At the r2SCAN+rVV10 level, a free-standing (111) film of 5 cation layers cut from polar orthorhombic (Pca21) HfO2 (polar axis c, with 1 NH3 taken up on each face per 45 Å² cell) (remark: not checked against measurements) shows an interlayer relaxation between cation layers 1 and 2 relative to the bulk (numbered from the positive polar surface) of -0.2 %, an interlayer relaxation between cation layers 2 and 3 relative to the bulk (numbered from the positive polar surface) of 0.7 %, an interlayer relaxation between cation layers 3 and 4 relative to the bulk (numbered from the positive polar surface) of 0.8 % and an interlayer relaxation between cation layers 4 and 5 relative to the bulk (numbered from the positive polar surface) of 0.3 %.
According to r2SCAN+rVV10, an unsupported 6-cation-layer Hf0.5Zr0.5O2 (100) slab cleaved from the tetragonal P42/nmc phase (indexed on a 3.6 × 3.6 × 5.2 Å cell, Hf and Zr in alternate planes, bare) (remark: this method missed its lab check; the film left that phase as it relaxed, and what it became depends on the search) has an interlayer relaxation between cation layers 1 and 2 relative to the bulk (numbered from the surface, averaged over both faces) of -35.7 %, an interlayer relaxation between cation layers 2 and 3 relative to the bulk (numbered from the surface, averaged over both faces) of 40.0 % and an interlayer relaxation between cation layers 3 and 4 relative to the bulk (numbered from the surface, averaged over both faces) of -29.5 %.
According to r2SCAN+rVV10, a freestanding (001)-oriented rutile TiO2 (P42/mnm) film 10 cation layers thick (2×2 cell, with 12 H2O taken up on each face per 84 Å² cell) (remark: not checked against measurements; some molecules are loosely bound and turn easily; sensitive to the arrangement of H) has a cation layer 1–2 spacing change vs. bulk (layer 1 on the higher-E_vac side) of 4.2 %, a cation layer 2–3 spacing change vs. bulk (layer 1 on the higher-E_vac side) of -3.1 %, a cation layer 3–4 spacing change vs. bulk (layer 1 on the higher-E_vac side) of 3.0 %, a cation layer 4–5 spacing change vs. bulk (layer 1 on the higher-E_vac side) of -2.7 %, a cation layer 5–6 spacing change vs. bulk (layer 1 on the higher-E_vac side) of 2.7 % and a cation layer 6–7 spacing change vs. bulk (layer 1 on the higher-E_vac side) of -2.7 %.
At the r2SCAN+rVV10 level, the 6-cation-layer α-Al2O3(11-20) slab (corundum, R-3c) in vacuum (indexed on a 4.8 × 4.8 × 13.0 Å cell, with 4 HF taken up on each face per 36 Å² cell) (remark: not checked against measurements) shows an interlayer relaxation between cation layers 1 and 2 relative to the bulk (numbered from the surface, averaged over both faces) of 0.4 %, an interlayer relaxation between cation layers 2 and 3 relative to the bulk (numbered from the surface, averaged over both faces) of -0.1 % and an interlayer relaxation between cation layers 3 and 4 relative to the bulk (numbered from the surface, averaged over both faces) of 0.0 %.
At the r2SCAN+rVV10 level, a free-standing (010) film of 6 cation layers cut from polar orthorhombic (Pca21) ZrO2 (polar axis c, with 3 H2O taken up on each face per 27 Å² cell) (remark: not checked against measurements) shows an interlayer relaxation between cation layers 1 and 2 relative to the bulk (numbered from the surface, averaged over both faces) of -1.8 %, an interlayer relaxation between cation layers 2 and 3 relative to the bulk (numbered from the surface, averaged over both faces) of 0.1 % and an interlayer relaxation between cation layers 3 and 4 relative to the bulk (numbered from the surface, averaged over both faces) of -0.5 %.
At the r2SCAN+rVV10 level, a free-standing (0001) film of 4 cation layers cut from α (corundum, R-3c) Ga2O3 (indexed on a 5.0 × 5.0 × 13.4 Å cell, bare) (remark: this method missed its lab check) shows an interlayer relaxation between cation layers 1 and 2 relative to the bulk (numbered from the surface, averaged over both faces) of -19.7 % and an interlayer relaxation between cation layers 2 and 3 relative to the bulk (numbered from the surface, averaged over both faces) of 5.5 %.
At the r2SCAN+rVV10 level, a freestanding (111)-oriented cubic fluorite CeO2 (Fm-3m) film 4 cation layers thick (bare) (remark: this method missed its lab check) shows an interlayer relaxation between cation layers 1 and 2 relative to the bulk (numbered from the surface, averaged over both faces) of -0.7 % and an interlayer relaxation between cation layers 2 and 3 relative to the bulk (numbered from the surface, averaged over both faces) of 0.1 %.
At the r2SCAN+rVV10 level, a free-standing (10-10) film of 2 cation layers cut from hexagonal (P-3m1) La2O3 (indexed on a 3.9 × 3.9 × 6.1 Å cell, bare) (remark: this method missed its lab check; it may have no barrier to the lower form; only metastable) shows an interlayer relaxation between cation layers 1 and 2 relative to the bulk (numbered from the surface, averaged over both faces) of -1.5 %.
According to r2SCAN+rVV10, a free-standing (0001) film of 5 cation layers cut from wurtzite (P63mc) AlN (bare, faces named by its polarization as cut) (remark: this method missed its lab check; the film left that phase as it relaxed, and what it became depends on the search) has an interlayer relaxation between cation layers 1 and 2 relative to the bulk (numbered from the positive polar surface) of -14.8 %, an interlayer relaxation between cation layers 2 and 3 relative to the bulk (numbered from the positive polar surface) of -11.5 %, an interlayer relaxation between cation layers 3 and 4 relative to the bulk (numbered from the positive polar surface) of -11.5 % and an interlayer relaxation between cation layers 4 and 5 relative to the bulk (numbered from the positive polar surface) of -14.8 %.
At the r2SCAN+rVV10 level, a freestanding (110)-oriented rutile GeO2 (P42/mnm) film 4 cation layers thick (2×1 cell, with 2 × (O replaced by NH) on each face per 36 Å² cell) (remark: not checked against measurements) shows an interlayer relaxation between cation layers 1 and 2 relative to the bulk (numbered from the surface, averaged over both faces) of 0.0 % and an interlayer relaxation between cation layers 2 and 3 relative to the bulk (numbered from the surface, averaged over both faces) of 0.5 %.
At the r2SCAN+rVV10 level, a freestanding (001)-oriented rutile SnO2 (P42/mnm) film 5 cation layers thick (bare) (remark: this method missed its lab check) shows an interlayer relaxation between cation layers 1 and 2 relative to the bulk (numbered from the surface, averaged over both faces) of -15.0 % and an interlayer relaxation between cation layers 2 and 3 relative to the bulk (numbered from the surface, averaged over both faces) of 5.7 %.